DFT results

r²SCAN+rVV10 predicts that the etch step (*Ge)(*Si)(*SiH)SiH + F2(g) → (*Ge)(*Si)SiHF + *SiHF (F2 breaking the Si-Si dimer bond; Ge in place of one of the site's Si neighbours) on mono-H-terminated Si(100)-(2×1) (one H bonded to each dimer atom) (surface unit cell of 1.18 nm²) has a reaction ZPE change, ΔZPE_rxn (product minus separated reactants) of 0.09 eV.